Formula; Space group; Case; Method; Remark; Result
NH2/H-terminated AlN(10-10) (NH2 on every top Al, H on every top N) with 1.1 NH2 nm⁻² exchanged for Br; -; reaction NH2(surface) + HBr(g) → Br(surface) + NH3(g), in-plane supercell area: 0.93 nm2; HSE06//r2SCAN+rVV10; not checked against measurements; cumulative average reaction energy up to this coverage, starting from zero -0.96 eV
TaSi2; P6222, No. 180; tin diffusion by exchange with a vacancy, replacing silicon, with a silicon-site vacancy as its partner; PBEsol on r2SCAN geometries; "not checked against measurements; activation energies built on it missed their lab check"; "migration energy along [1-10] 1.02 eV; upper bound on the migration barrier for three-dimensional diffusion 1.15 eV; peak energy of the highest impurity–vacancy exchange step, measured from the most strongly bound impurity–vacancy pair 0.68 eV"
CH3OH* → CH3O* + H* on Rh(111) precovered with 11.9 F/nm²; -; periodic surface cell of 1.01 square nanometres; r2SCAN+rVV10//rev-vdW-DF2; "the same calculation in rev-vdW-DF2 missed its lab check on clean surfaces' barriers; the slab's lower magnetic state isn't used"; "transition-state energy relative to the adsorbed reactant 2.22 eV; reverse activation energy relative to the separately adsorbed products 0.76 eV; ETS − E(gas-phase reactant) 0.59 eV; ΔΔE_TS (covered − clean, each vs. gas phase) 0.56 eV"
SnF4(001); -; ligand transfer F* + Hhfac → hfac* + HF, which hands hfac to a top Sn atom (originally bonded to 6 F), in-plane supercell area: 1.65 nm2; HSE06-D3(BJ)//r2SCAN+rVV10; "r2SCAN+rVV10 missed its lab check on barriers; a higher saddle may lie on the way; a more strongly bound state lies off this path"; overall activation energy with desorption included, taken as the largest climb from any state to a later one 0.48 eV
a shorted capacitor of polar (Pca21) ZrO2 (001) between Ti-ended TiN(111) electrodes; -; 8 cation planes thick, rock-salt TiN strained to fit the film, abrupt single-domain model, polarization counted from cubic fluorite, with 1/2 O removed and 1/2 F added for each outermost cation at its top interface, polarized toward the top interface; r2SCAN+rVV10; not checked against measurements; "out-of-plane zero-field polarization of the structure at the film center, relative to cubic fluorite 51.2 μC/cm²; displacement field D in the middle of the film 50.7 μC/cm²; strain normal to the interface at the film's mid-thickness, taking bulk with the same in-plane lattice as zero 0.0 %; average out-of-plane polar off-centering of cations relative to anions in the bulk 0.29 Å"
pristine Pt(111); -; "O atom (in C5MoO5; bonded to C; O-C 1.16 Å; one of 3 alike) of reacted Mo(CO)6 (split into C5MoO5 (on Pt) and CO (on Pt)), surface coverage 0.94 nm⁻²"; PBEsol ΔSCF on r2SCAN+rVV10 geometries; "its lab check passed, but had no case like this; other products may be lower"; O 1s BE (vs. EF, one-point calibration to experiment) 531.06 eV
C; Fd-3m, No. 227; substitutional beryllium atom neighboring a substitutional magnesium atom, charge 0, spin 1, about C3v symmetry, nucleus: C with 4 C at 1.53 to 1.55 Å, 2.38 Å from the atom with the most spin, mean of 3 alike; HSE; -; "isotropic HFCC for ¹³C 11.3 MHz; dipolar ¹³C hyperfine coupling constant T (A∥ = a_iso + 2T) 2.14 MHz; atomic spin population (Voronoi partitioning) 0.030 electrons; s contribution to the site's PAW-sphere spin magnetisation 0.004 electrons; p-orbital spin population in the atom's PAW sphere 0.021 electrons"
cyclo[C(CH3)N(CH3)SiH2N(CH3)] adsorbed on Ni/Si-terminated NiSi(010) (axes b < a < c); -; -; rev-vdW-DF2; -; "C-C bond length of the adsorbed species 1.51 Å; maximum C–N bond distance in the adsorbate 1.51 Å; maximum N–Si bond distance in the adsorbate 2.21 Å; maximum Si–H bond distance in the adsorbate 1.66 Å"